Computed values

| formula | functional | d(C_ads–Ir_surf), shortest [angstrom] | longest C-C bond length in the adsorbate [angstrom] | r_max(C–H), adsorbate-internal bonds [angstrom] |
|---|---|---|---|---|
| CCHCHCHC/Ir(100) | rev-vdW-DF2 | 1.93 | 1.46 | 1.10 |